formula & space group & case & method & remark & ΔE$_{sub}$ [eV] \\
\hline
Ca2Ir2GaSi & P4mm & Mg substituting for Ca (8-fold site), 1 in 8 & SevenNet-l3i5 (machine-learned potential) & - & 0.59 \\
Ba$_2$Au$_3$Si (barium gold silicide) & Pmm2 & Zn$_{Au}$ (next to 2 Si), site fraction 1/12 & DFT-PBEsol & - & 0.63 \\
CaZrIr4Si4 & P4/mmm & Pd substituting for Ir, 1 in 12 & PET-MAD-S 1.6 (machine-learned potential) & - & 0.68 \\
Y$_2$C$_3$N$_6$ & C2/m & Al$_{C}$ (site 1 of 2), site fraction 1/9 & SevenNet-l3i5 (machine-learned potential) & - & 1.52 \\
intermetallic Zr$_4$RhCu$_3$ & R$\bar{3}$m & Pt$_{Rh}$, site fraction 1/4 & DFT (r2SCAN) & - & -0.47 \\
intermetallic TaNi$_6$Ga & P4/mmm & Nb$_{Ta}$, site fraction 1/4 & r2SCAN+SOC & doubtful: it includes the strain energy of another functional's geometry & 0.33 \\
KAgCO3 & Ibca & N substituting for O (4-fold site), 1 in 12 & DFT-PBEsol & - & 3.89 \\
NaTlO$_2$ (sodium thallium oxide) & I4$_1$/amd & Mg$_{Na}$, site fraction 1/8 & DFT (r2SCAN) & - & -1.71 \\
Al$_3$Au$_2$IrZrHf$_2$ & Amm2 & Na$_{Zr}$, site fraction 1/4 & hybrid DFT (HSE06) & - & 2.55 \\
intermetallic NiCuAl$_2$ & Fm$\bar{3}$m & Fe$_{Al}$, site fraction 1/16 & hybrid DFT (HSE06) & doubtful: it includes the strain energy of another functional's geometry & 1.00 \\
HfNb$_3$C$_4$ (hafnium niobium carbide) & Cmmm & Sc$_{Nb}$ (site 1 of 2), site fraction 1/12 & r2SCAN+D3(BJ) & - & -0.63 \\
YAuSi (yttrium gold silicide) & P31m & Ag$_{Au}$, site fraction 1/9 & PET-OMAD-S (machine-learned potential) & - & 0.56 \\
YAlGe (yttrium aluminum germanide) & I4/mmm & Hf$_{Y}$, site fraction 1/10 & DFT (LDA) & doubtful: it includes the strain energy of another functional's geometry & 0.89 \\
MgSc$_3$S (magnesium scandium sulfide) & Pm$\bar{3}$m & Fe$_{Mg}$, site fraction 1/8 & PET-OMat-S (machine-learned potential) & - & 1.34 \\
Ga$_8$Te$_3$Se$_4$S & P1 & As$_{Se}$ (site 3 of 4), site fraction 1/8 & MACE-MPA-0+D3(BJ) (machine-learned potential) & - & 1.35 \\
kesterite-type ZnCu$_2$GeTe$_4$ & - & Hf$_{Cu}$ (site 2 of 2), site fraction 1/8 & DFT-PBEsol & - & 0.41 \\
Y$_4$InSe$_3$ (yttrium indium selenide) & I4/mmm & P$_{Se}$ (site 2 of 2), site fraction 1/15 & r2SCAN+SOC & doubtful: it includes the strain energy of another functional's geometry & 0.28 \\
Ga$_6$P$_5$As & P31m & N$_{P}$ (site 1 of 2), site fraction 1/15 & DFT-PBEsol & - & 0.91 \\
Au$_7$AgIn$_2$Sb$_2$ (gold silver indium antimonide) & I4/mmm & Pb$_{Sb}$, site fraction 1/4 & MACE-MPA-0 (machine-learned potential) & - & -0.03 \\
In$_3$B$_3$P$_5$As & P3m1 & Si$_{B}$ (next to 3 As and 1 P), site fraction 1/9 & r2SCAN-L & doubtful: it includes the strain energy of another functional's geometry & -0.23 \\
intermetallic La$_2$Ir$_2$Cu & C2/m & Ba$_{La}$, site fraction 1/12 & rMS-RPBEl & doubtful: it includes the strain energy of another functional's geometry & 1.56 \\
Hf2Nb2VC5 & R-3m & Ta substituting for Nb, 1 in 8 & BEEF-vdW & doubtful: it includes the strain energy of another functional's geometry & -0.24 \\
AgHg$_2$TlS$_4$ (silver mercury thallium sulfide) & I$\bar{4}$2m & Cd$_{Hg}$, site fraction 1/8 & hybrid DFT (HSE06) & doubtful: it includes the strain energy of another functional's geometry & -1.08 \\
RbGaBr$_6$ (rubidium gallium bromide) & P1 & S$_{Br}$ (site 3 of 6), site fraction 1/18 & DFT (LDA) & doubtful: it includes the strain energy of another functional's geometry & 2.55 \\